Compound & Case & Method & Remark & Preferred charge state for a Fermi level at the valence band top of amorphous ZrO$_2$ [e] & q at E$_F$ = E$_{CBM}$ of amorphous ZrO$_2$ [e] \\
\hline
oxygen vacancy near the a-ZrO$_2$/a-Al$_2$O$_3$ interface & in the amorphous Al$_2$O$_3$, 1.9 Å away from interface 1 & HISS & one site in one model; shallow levels aren't counted; includes a wider rearrangement of the stack; a lower structure may be missing & 2 & 0.00 \\